Calculations on monoclinic K2NiTe2 in C2/m with PBEsol yield a modulus of rigidity (Hill average) of 9.16 GPa, a Hill Young's modulus EH of 24.56 GPa, a νH of 0.340, a longitudinal acoustic velocity (polycrystalline average) of 2.970 km s⁻¹, a shear sound speed (polycrystalline) of 1.461 km s⁻¹ and a Debye temperature from elastic constants of 156.6 K.